First-principles data

1. Li3CuO3 (lithium copper oxide) (No. 136): r2SCAN meta-GGA volume 10 Å³/atom